DFT results

According to rev-vdW-DF2//r2SCAN+rVV10, the reaction GeH4(g) → GeH3* + H* (dissociative adsorption) at the two atoms of one dimer (bare As and bare As) on bare (001) face of GaAs with the β-type centered (4×4) reconstruction (the dimer is the middle one of its block, 1.28 nm² cell) (remark: not checked against measurements; other bonds change too) has a reaction energy from separated reactants to product of 0.60 eV.
According to r2SCAN+rVV10//rev-vdW-DF2, the reaction Me-amd* → CH3NC(CH3)NCH2* + H* on the Al/Ru-terminated RuAl(110) surface (Me-amd: N,N'-dimethylacetamidinate) (remark: not checked against measurements; the slab's lower magnetic state isn't used) has an energy change of the surface reaction, each species adsorbed on its own of -0.71 eV.